1. alpha-cristobalite SiO2 (space group #92): r2SCAN a 4.982 Å, unit-cell parameter c 6.921 Å, mass per unit volume 2.323 g/cm³, average distance from each atom to its closest neighbor 1.612 Å, average distance from Si to its 4 nearest neighbors 1.613 Å; vs observed: a = 4.969, c = 6.925 Å (α-cristobalite), density 2.3 g/cm³ (cristobalite, tetragonal)
2. PbF2 (space group #71), Ga-on-Pb substitution, under +1.6% of biaxial strain in the (110) plane, 1 in 8: PBEsol a 4.077 Å, b 4.234 Å, unit-cell parameter c 5.987 Å, mean dopant-site bond length (CN = 8) 2.576 Å, volume change per atom -0.263 %